Simulation summary

crystal; case; functional; remark; result
amorphous InGaZnO4 of low density (5.53 g/cm³); Ga atom (bonded to 4 O at 1.82 to 1.87 Å) (the highest in coupling of 3 such), defect-free, quenched sample 1; r²SCAN with semicore states; "such values missed their lab check; a learned potential made the glass"; ⁷¹Ga C_Q 18.3 MHz
α-cristobalite SiO2(101) with 4.9 single silanols per nm²; "etch step (*CH2)(*O)2SiF + HF(g) → (*O)2SiF2 + *CH3 (HF breaking the Si-C back bond; CH2 in place of one of the site's O neighbours), 1.63 nm² cell"; transition-state theory on RPBE//r²SCAN+rVV10; r2SCAN+rVV10 missed its lab check on barriers; "log10(rate/s⁻¹) per free site, from the gas at 1 Torr and 25 °C -30.0; log10(rate/s⁻¹) per free site, from the gas at 1 Torr and 250 °C -16.1; log10(rate/s⁻¹) per free site, from the gas at 1 Torr and 600 °C -8.6; log10 of the rate constant (s⁻¹) from the adsorbed state at 25 °C -25.9; log10 of the rate constant (s⁻¹) from the adsorbed state at 250 °C -9.4; log10 of the rate constant (s⁻¹) from the adsorbed state at 600 °C -0.5"